Calculated properties

We ran r2SCAN ΔSCF on r2SCAN+rVV10 geometries on a Cl atom (in Cl4Mo; bonded to Mo, and to Al of the surface; one of 2 alike) of the adsorbed product of the step MoCl5 → MoCl4* + Cl* on bare Al(111) slab (areal coverage of 0.91 per square nanometer) (remark: its lab check passed, but had no case like this; the product may have lower forms) and found that its Cl 2p3/2 XPS peak position on a Fermi-referenced binding-energy scale calibrated with one measured line is 198.92 eV. When a Cl atom (bonded to Sn; Cl-Sn 2.34 Å; one of 2 alike) of intact adsorbed SnCl4 on a-Al2O3 (7.2 OH/nm²) (areal coverage of 0.90 per square nanometer) is calculated with HSE06 ΔSCF on r2SCAN+rVV10 geometries (remark: its lab check passed, but had no case like this; one small patch, and a learned potential made the glass; the surface is metastable, as it has a lower form), the Cl 2p3/2 XPS peak position on a binding-energy scale zeroed at the adsorbate-free surface's vacuum level and calibrated with one measured line is 203.44 eV. When a Cl atom (bonded to Si of the surface; one of 2 alike) of reacted WCl5 (split into Cl2W (on Co and Si), 2 × Cl (on Si) and Cl (on Co and Si)) on CoSi2(111) (bare, Si-Co-Si termination) (areal coverage of 0.91 per square nanometer) is calculated with PBEsol ΔSCF on r2SCAN+rVV10 geometries (remark: its lab check passed, but had no case like this; other products may be lower), the Cl 2p3/2 XPS peak position on a Fermi-referenced binding-energy scale calibrated with one measured line is 198.27 eV. When a Cl atom (bonded to Mo, and to Al of the surface; one of 4 alike) of intact adsorbed MoCl5 on bare NiAl(110) surface (areal coverage of 1.08 per square nanometer) is calculated with r2SCAN ΔSCF on r2SCAN+rVV10 geometries (remark: its lab check passed, but had no case like this; may be in another magnetic state), the Cl 2p3/2 XPS peak position on a Fermi-referenced binding-energy scale calibrated with one measured line is 197.75 eV. We ran PBEsol ΔSCF on r2SCAN+rVV10 geometries on a Cl atom (in BCl2; bonded to B; one of 2 alike) of reacted BCl3 (split into CH3BCl2 (with CH3 from the slab, with no bond to the surface) and Cl (on Si)) on amorphous SiO2 with 4.1 Si-CH3 groups/nm² (areal coverage of 0.69 per square nanometer) (remark: its lab check passed, but had no case like this; one small patch, and a learned potential made the glass; other products may be lower) and found that its Cl 2p3/2 XPS peak position on a binding-energy scale zeroed at the adsorbate-free surface's vacuum level and calibrated with one measured line is 205.36 eV. We ran PBEsol ΔSCF on r2SCAN+rVV10 geometries on a Cl atom (in ClMoO2; bonded to Mo) of reacted MoO2Cl2 (split into ClMoO2 (on Cu) and Cl (on Cu)) on bare Cu(100) (coverage 0.99 per nm²) (remark: its lab check passed, but had no case like this; other products may be lower) and found that its Cl 2p3/2 XPS peak position on a Fermi-referenced binding-energy scale calibrated with one measured line is 198.64 eV. We ran HSE06 ΔSCF on r2SCAN+rVV10 geometries on a Cl atom (in ClMoO2; bonded to Mo, and to Zn of the surface) of the adsorbed product of the step MoO2Cl2 → MoO2Cl* + Cl* on bare (10-10) facet of hexagonal wurtzite ZnO (areal coverage of 0.75 per square nanometer) (remark: its lab check passed, but had no case like this; the product may have lower forms) and found that its Cl 2p3/2 XPS peak position on a binding-energy scale zeroed at the adsorbate-free surface's vacuum level and calibrated with one measured line is 204.41 eV. We ran r2SCAN ΔSCF on r2SCAN+rVV10 geometries on a surface Cl atom (bonded to Ge; level with the surface's top heavy atom; one of 9 alike) of Ge(111), with one Cl on each top Ge atom and found that its chlorine 2p3/2 ionisation energy referred to the vacuum level and calibrated against one measured line is 204.28 eV. We ran PBEsol ΔSCF on r2SCAN+rVV10 geometries on a Cl atom (in Cl3Hf; bonded to Hf, and to Ru of the surface; one of 2 alike) of the adsorbed product of the step HfCl4 → HfCl3* + Cl* on bare Ru(0001) slab (areal coverage of 0.99 per square nanometer) (remark: its lab check passed, but had no case like this; the product may have lower forms) and found that its Cl 2p3/2 XPS peak position on a Fermi-referenced binding-energy scale calibrated with one measured line is 199.14 eV. We ran RPBE ΔSCF on r2SCAN+rVV10 geometries on a Cl atom (in Cl3MoO; bonded to Mo, and to 3 Mo of the surface) of the adsorbed product of the step MoOCl4 → MoOCl3* + Cl* on bare Mo(110) slab (areal coverage of 0.89 per square nanometer) (remark: its lab check passed, but had no case like this; the product may have lower forms) and found that its Cl 2p3/2 XPS peak position on a Fermi-referenced binding-energy scale calibrated with one measured line is 199.55 eV. We ran PBEsol ΔSCF on r2SCAN+rVV10 geometries on a Cl atom (in AlCl2H5HfN3; bonded to Al; accepting 2 H bonds from N) of the adsorbed product of the step Hf-N-H* + AlCl3 → Hf-N-AlCl2* + HCl (earlier: HfCl4 binds at N-H and loses Cl as HCl, then NH3 replaces the grafted group's Cl with NH2, releasing HCl (three times)) on β-Si3N4(0001) with 6.0 NH2 and 6.0 NH per nm² (coverage 0.67 per nm²) (remark: its lab check passed, but had no case like this; the product may have lower forms) and found that its Cl 2p3/2 XPS peak position on a binding-energy scale zeroed at the adsorbate-free surface's vacuum level and calibrated with one measured line is 202.71 eV. We ran PBEsol ΔSCF on r2SCAN+rVV10 geometries on a Cl atom (bonded to Ta; Cl-Ta 2.33 Å) of intact adsorbed TaCl5 on hydroxylated m-HfO2(-111) slab with 2.3 singly coordinated and 2.3 bridge-bonded OH groups per nm² of surface (areal coverage of 0.76 per square nanometer) (remark: its lab check passed, but had no case like this; a bond of the surface opens) and found that its Cl 2p3/2 XPS peak position on a binding-energy scale zeroed at the adsorbate-free surface's vacuum level and calibrated with one measured line is 203.63 eV. When a Cl atom (bonded to Mo, and to Ni of the surface) of intact adsorbed MoOCl4 on bare NiSi(010), in the setting Pnma, whose b is the shortest axis (coverage 0.89 per nm²) is calculated with PBEsol ΔSCF on r2SCAN+rVV10 geometries (remark: its lab check passed, but had no case like this; the thin slab distorts; the surface is metastable, as it has a lower form; at best metastable, as a reacted form is lower), the Cl 2p3/2 XPS peak position on a Fermi-referenced binding-energy scale calibrated with one measured line is 198.42 eV. When a Cl atom (bonded to Si, and to Zn of the surface) of intact adsorbed SiCl4 on bare amorphous InGaZnO4 (coverage 0.86 per nm²) is calculated with r2SCAN ΔSCF on r2SCAN+rVV10 geometries (remark: its lab check passed, but had no case like this; one small patch, and a learned potential made the glass; at best metastable, as a reacted form is lower), the Cl 2p3/2 XPS peak position on a binding-energy scale zeroed at the adsorbate-free surface's vacuum level and calibrated with one measured line is 205.59 eV. When a Cl atom (bonded to Si, and to Ir of the surface) of intact adsorbed Si2Cl6 on Ir(111), with a quarter layer of O in fcc hollows (2×2) (coverage 0.98 per nm²) is calculated with PBEsol ΔSCF on r2SCAN+rVV10 geometries (remark: its lab check passed, but had no case like this; at best metastable, as a reacted form is lower), the Cl 2p3/2 XPS peak position on a Fermi-referenced binding-energy scale calibrated with one measured line is 199.53 eV. When a Cl atom (bonded to Al; accepting an H bond from N) of intact adsorbed AlMe2Cl on Si(100)-(2×1) with every dimer capped by one NH2 and one H, the NH2 groups aligned on one side of the row (areal coverage of 0.85 per square nanometer) is calculated with r2SCAN ΔSCF on r2SCAN+rVV10 geometries (remark: its lab check passed, but had no case like this), the Cl 2p3/2 XPS peak position on a binding-energy scale zeroed at the adsorbate-free surface's vacuum level and calibrated with one measured line is 202.75 eV.